Computed values

At the TASK level, C on Ga's site with added H near the interface of Al2O3 on cation-terminated In0.5Ga0.5As(001) (2.9 Å into the In0.5Ga0.5As from interface 1, the upper cation-terminated (001) face of In0.5Ga0.5As against Al2O3) (remark: one site in one model; a metastable level in HSE06; includes a wider rearrangement of the stack; the same calculation in HSE06 missed its lab check) shows a transition level above valence band of In0.5Ga0.5As (-1/-2) of 0.70 eV.